Computed values

BaMnAs2O8 [#12]; r²SCAN (remark: doubtful); conduction-band effective mass 1.77 m_e
PTlF6 [#148]; HSE06 (remark: doubtful); conduction-band effective mass 0.72 m_e